Simulation summary

a mean-field microkinetic model on rev-vdW-DF2 (worse than guessing on published processes) gives molybdenum thermal ALD on Mo(110), precursor MoOF4, second reactant CH3CH2I, third reactant H2 (doses: 10 Pa for 2 s then 100 Pa for 10 s then 100 Pa for 10 s, with 5 s purges) (remark: this model missed its lab check; saturation is unsure, as dense layers rebuild the surface; by-products leave only because the model's crowding weakens their binding; self-limited growth) a net Mo growth per cycle (300 °C) of 0.17 atoms/nm².